{"formula": "orthorhombic TlCd", "sg": "Pmma, No. 51", "case": "in the unit cell of MgCd", "xc": "DFT-PBE", "theoretical band gap [eV]": 0.0}